hydroxylated wurtzite ZnO(0001) (5.6 bridging OH/nm²), surface Zn atom (bonded to H and 3 O; 1.0 Å below the adsorbate-free surface's top heavy atom) beside reacted SiHMe3 (split into C3H9Si (on O) and H (on Zn)), coverage 0.92 per nm²; HSE06 ΔSCF on r²SCAN+rVV10 geometries (remark: its lab check passed, but had no case like this; the slab has an unscreened polarization field; the slab's own field lowers the top's lines by roughly 0.2 eV against the substrate's; other products may be lower); zinc 2p3/2 core-electron binding energy shift (ΔCEBE) from the same level in the substrate: -0.13 eV